Computed values

PBE+D3(BJ) gives a free-standing 2D crystal of O2Sn (bilayer, 0° twist, O over deeper-lying O) an interlayer binding energy of the bilayer of 0.293 J/m2.
SevenNet-l3i5+D3(BJ) (machine-learned potential) gives a free-standing 2D crystal of Sb2SeTe2 (2L, twist angle 0°, Se aligned over a subsurface Te atom) an interlayer binding energy of the bilayer of 0.443 J/m2.
PBE+D3(BJ) predicts that a free-standing 2D crystal of S2W (bilayer, parallel stacking, S over W) has an interlayer binding energy of the bilayer of 0.526 J/m2.
rVV10 gives a free-standing 2D crystal of BiSbSe2Te (2L, parallel orientation, Se eclipsing Se) an interlayer binding energy of the bilayer of 0.238 J/m2.
revPBE+D3(BJ) predicts that a free-standing 2D crystal of CuI (bilayer, one layer rotated by 180°, I at the hollow site) has an interlayer binding energy of the bilayer of 0.482 J/m2.
DFT (LDA) gives a sheet of InGaSe2 (two layers, parallel, Se over Se) an interlayer binding energy of the bilayer of 0.071 J/m2.
PBE+D3(BJ) gives a free-standing 2D crystal of GaS (2L, θ = 180°, S atop Ga) an interlayer binding energy of the bilayer of 0.277 J/m2.
PBE+D3(BJ) gives a free-standing 2D crystal of GaTe (bilayer, one layer rotated by 180°, Te at the hollow site) an interlayer binding energy of the bilayer of 0.313 J/m2.